First-principles data

Within WC, Pb2SiC (space group P-6m2) (remark: doubtful: it includes the strain energy of another functional's geometry) is found to have a formation energy of 2.1 eV atom⁻¹.